Simulation summary

| formula | space group | system | functional | remark | result |
|---|---|---|---|---|---|
| interstitial Al in amorphous InGaZnO4 | - | q = +3, ensemble mean over amorphous models, lowest-energy site in each | r2SCAN | a learned potential made the glass | Bader charge of Al 2.58 e; net spin moment 0 μB |
| hafnium silicate (HfSiO4) | #141 | H–N complex (H_i–N_O), charge -1, spin 1/2, about C1 symmetry, nucleus: Si with 4 O at 1.61 to 1.63 Å, 3.68 Å from the atom with the most spin | PBEsol on HSE06 geometries | this charge is never the stable one; not a gapped ground state in this method | net spin on the atom (in its Voronoi cell) 0.008 electrons |
| amorphous InZnO_x (In/Zn = 1/2) | - | In atom (with a share of the trapped electrons; neighbours O at 2.16, 2.16 and 2.28 Å; nearest metal Zn at 2.73 Å; 3.01 Å from the defect) at interstitial H (charge -1; as a hydroxyl; nearest metals In at 2.6 Å, Zn at 2.7 Å, In at 2.8 Å, Zn at 2.8 Å and Zn at 2.9 Å) | r2SCAN ΔSCF | not checked against measurements; a learned potential made the glass; metals trap two of the electrons, and in HSE06 such forms are almost never as stable as charge +1; includes a lasting rearrangement of the glass; without the cell's charged background, about 0.2 eV higher per unit of positive charge | core-level In 3d binding-energy shift (relative to its element's mean in the defect-free film) 0.26 eV |
| the gas-phase dissociative electron attachment e⁻ + RhCp(CO)(NMe3) → RhCp(NMe3)⁻ + CO | - | - | PBE0-D3(BJ)//ωB97X-D3(BJ) | not checked against measurements; the double hybrid and the other functionals disagree; a ground state's spin is unsure | thermochemical threshold energy at 0 K 2.34 eV |
| wurtzite ZnO (0001) slab model (space group P63mc, 2 cation layers, no substrate) | - | bare, faces named by its polarization as cut | r2SCAN+rVV10 | not checked against measurements; the film left that phase as it relaxed, and what it became depends on the search | mean bond length of O bound to 3 cations (at the polarization's negative face) 1.87 Å; mean Bader charge of O bound to 3 cations (at the polarization's negative face) -1.27 e |
| Ca in place of Li at the 180° domain wall on (11-20) in R3c LiNbO3 | - | the Y wall, charge +1, defect at (0.25, 0.25, 0.25) of the non-polar parent's rhombohedral cell, one defect per 82 Å² of wall | LDA on r2SCAN+rVV10 geometries | not checked against measurements; uncorrected for its images' field, which can attract the wall | binding energy to the wall (positive if they attract) 0.028 eV; size of its energy difference between the two domains 0.003 eV |
| chlorine-terminated Si(001)-2×1 surface | - | reaction GeH4(g) + Cl* → GeH3* + HCl(g) (exchange with a surface group; the two bonds swap partners) at a surface Si atom, surface cell area 2.36 nm² | RPBE//r2SCAN+rVV10 | not checked against measurements; includes a rearrangement after desorption | desorption energy of the gaseous product -0.93 eV |
| amorphous In-Ga-Zn-O (In:Ga:Zn = 1:1:2) | - | In atom (neighbours O at 2.09, 2.16, 2.18, 2.24 and 2.34 Å; H at 2.20 Å; nearest metal Zn at 2.91 Å; 2.09 Å from the defect) at an O vacancy holding one H (charge 0; as H on metal; the missing O was bonded to 1 In, 1 Ga and 2 Zn; nearest metals Zn at 1.9 Å, Ga at 2.0 Å, In at 2.1 Å, Zn at 2.3 Å and Zn at 3.4 Å) | LAK on r2SCAN geometries | a learned potential made the glass; it may ionize in a larger cell; this form is never the stable one in HSE06 | net s spin on the atom (in its PAW sphere) 0.003 electrons; net p spin on the atom (in its PAW sphere) 0.002 electrons; net d spin on the atom (in its PAW sphere) 0.001 electrons |
| an O vacancy with added S near the interface of amorphous Al2O3 on amorphous InGaZnO4 | - | 0.7 Å into the amorphous InGaZnO4 from interface 2 | HSE06 | one site in one model; one charge is only metastable; the glass itself may hold the carrier; includes a wider rearrangement of the stack; an unsure charge correction; this method missed its lab check | transition level above valence band of amorphous InGaZnO4 (+4/+3) 3.39 eV |
| a single Ir adatom on Ir(111) under 3% of biaxial tension | - | - | transition-state theory on r2SCAN+rVV10 | not checked against measurements; the program warned about an electronic state | rate per path of hopping in the easiest direction (25 °C) 19 s⁻¹; rate per path of hopping in the easiest direction (100 °C) 3500 s⁻¹; rate per path of hopping in the easiest direction (250 °C) 1.3e+06 s⁻¹; rate per path of hopping in the easiest direction (400 °C) 3.5e+07 s⁻¹ |
| tetragonal polymorph of Hf0.5Zr0.5O2 (P42/nmc) with germanium replacing 6.25% of the host cations | - | stress-free, Hf15Zr15Ge2O64 SQS supercell, one configuration | HSE06 on r2SCAN+rVV10 geometries | the same calculation in r2SCAN+rVV10 missed its lab check | energy relative to the polar Pca21 phase 2.7 meV per formula unit |
| InGaZnO4 with an amorphous structure | - | In atom (with a share of the trapped electrons; neighbours O at 2.08, 2.21, 2.29 and 2.58 Å; nearest metal Ga at 2.59 Å; 3.55 Å from the defect) at interstitial H (charge -1; as a hydroxyl; nearest metals Zn at 2.4 Å, Zn at 2.5 Å, Ga at 2.5 Å, Ga at 2.5 Å and In at 2.8 Å) | r2SCAN | not checked against measurements; a learned potential made the glass; metals trap two of the electrons, and in HSE06 such forms are almost never as stable as charge +1; without the cell's charged background, about 0.2 eV higher per unit of positive charge; with the core hole its sign may differ | initial-state In 1s binding-energy shift (relative to its element's mean in the defect-free film) 0.41 eV; initial-state In 1s binding-energy shift (relative to the same atom without the defect) 0.46 eV |
| amorphous In-Ga-Zn oxide (In:Ga:Zn = 2:3:1) | - | O atom (bonded to 1 In and 2 Ga; to 1 In, 2 Ga and 1 Zn without the defect; 3.84 Å from the defect) at interstitial H (charge -1; as a hydroxyl; nearest metals Ga at 2.5 Å, In at 2.5 Å, Ga at 2.6 Å, Ga at 3.0 Å and Ga at 3.0 Å) | LAK on r2SCAN geometries | such values missed their lab check; a learned potential made the glass; it may ionize in a larger cell; metals trap two of the electrons, and in HSE06 such forms are almost never as stable as charge +1 | quadrupole coupling C_Q of ¹⁷O 4.06 MHz |
| one vanadium atom on a suspended hexagonal BN single layer with one nitrogen monovacancy | - | - | RPBE on r2SCAN+rVV10 geometries | the same calculation in r2SCAN+rVV10 missed its lab check; the top is a crossing of two electronic states | energy relative to the free atom (at the transition state for passing through) -0.62 eV; energy relative to an adatom on the pristine sheet (at the transition state for passing through) -0.34 eV |
| WZ Al0.67Sc0.33N(0001) between (0001)-oriented ruthenium plates with no voltage across them | - | 8 cation planes thick, ordered alloy with zigzag chains of the rarer cation, hcp Ru strained to fit the film, abrupt single-domain model, planes counted from the interface that the polarization points away from | r2SCAN+rVV10 | not checked against measurements | mean cation Bader charge in cation plane 7 2.22 e; mean cation Bader charge in cation plane 8 2.12 e |
| amorphous GaZnO_x (Ga/Zn = 5/1) | - | Ga atom (bonded to 4 O; 3.47 Å from the defect) at an O vacancy holding one H (charge -1; as H on metal; the missing O was bonded to 3 Ga; nearest metals Ga at 1.5 Å, Ga at 1.7 Å, Ga at 1.9 Å, Ga at 3.3 Å and Ga at 3.5 Å) | HSE06 on r2SCAN geometries | such values missed their lab check; a learned potential made the glass; metals trap two of the electrons, and in HSE06 such forms are almost never as stable as charge +1 | quadrupole coupling C_Q of ⁷¹Ga -19.4 MHz |
| TiCpCl3 adsorbed on Al-terminated γ-TiAl(110) | - | - | r2SCAN+rVV10//rev-vdW-DF2 | the same calculation in rev-vdW-DF2 missed its lab check; the energy of spin polarization is rev-vdW-DF2's; the slab's lower magnetic state isn't used | adsorption energy (negative if bound) -0.90 eV; formation energy (against Ti(s), CH4(g), HCl(g) and H2(g)) 0.66 eV |
| low-cristobalite SiO2(101) (NH2 coverage: 4.9 nm⁻²) | - | band of the antisymmetric C-H stretch of CH3 bonded to C (5 modes per cell) at the reacting site after the step N-H* + Hf(NEtMe)4 → N-Hf(NEtMe)3* + HNEtMe, 1.6 nm² supercell | rev-vdW-DF2 | one of several forms of this termination; the product may have lower forms | mean length of the stretching bonds 1.103 Å |
| the reaction Si3H8* → SiH3SiH2* + SiH3* on Ru/Si-terminated CsCl-type RuSi(110) | - | - | harmonic transition-state theory on RPBE//rev-vdW-DF2 | a bond is so stretched that an adsorbate may be little more than its pieces; the barrier may be too low, as DFT didn't follow the whole path; it probably has a faster way to split | log10 of the backward rate constant in s⁻¹ (300 °C, per site at unit coverages) 2.8 |
| elementary step cyclo[C(CH2)CHCHCHCH]* ⟶ cyclo[C(CH)CHCHCHCH]* + H* on the Ni-terminated (100) facet of δ-Ni2Si in the cell setting b < a < c | - | - | optB88-vdW//rev-vdW-DF2 | the same calculation in rev-vdW-DF2 missed its lab check | activation barrier from the adsorbed reactant 1.27 eV; energy of the transition state relative to the gas-phase reactant -1.31 eV |
| CH3NC(CH3)NCH adsorbed on Cu(111) | - | - | rev-vdW-DF2 | - | shortest bond from adsorbate C to surface Cu 1.94 Å; shortest bond from adsorbate N to surface Cu 2.02 Å; longest C-N bond length within the adsorbate 1.46 Å; C-C bond length within the adsorbate 1.50 Å |
| ferroelectric orthorhombic zirconium dioxide | - | La-on-Zr substitution | DD-RSH-CAM | this method missed its lab check | highest stable charge 1 e; lowest stable charge -1 e |
| Mo(NH)I* dissociation to MoNI* and H* on the Mo/N termination of β-Mo2N(001) | - | - | rev-vdW-DF2 | the program warned about an electronic state | N-H distance in the transition state (breaking bond) 1.47 Å; magnitude of the transition state's imaginary frequency (rigid slab) 1329 cm-1; net Bader charge on the adsorbate in the transition state -0.74 e; zero-point correction to the forward barrier -0.15 eV |
| amorphous In-Ga-Zn-O (In:Ga:Zn = 1:2:1) | - | O atom (bonded to 1 In and 2 Ga; 2.97 Å from the defect) at an O vacancy holding two H (charge +2; as one H on metal and a hydroxyl; the missing O was bonded to 1 In, 2 Ga and 1 Zn; nearest metals Ga at 1.7 Å, Ga at 2.2 Å, In at 2.4 Å, Zn at 2.5 Å and Zn at 3.6 Å) | r2SCAN | not checked against measurements; a learned potential made the glass; without the cell's charged background, about 0.2 eV higher per unit of positive charge; with the core hole its sign may differ | initial-state O 1s binding-energy shift (relative to its element's mean in the defect-free film) 0.36 eV; initial-state O 1s binding-energy shift (relative to the same atom without the defect) 0.03 eV |